Computed values

1. initially bare m-HfO2(-111) after substitution of 6.9 O/nm² by 2 Br per O removed, lateral cell area of 1.31 nm²: r2SCAN+rVV10 (remark: a rebuilt layer, which a real surface needn't reach; from a provisional projection) mean ICOHP of the intact back bonds to O after the modification (surface Hf bonded to 2 Br of the added atoms) -4.72 eV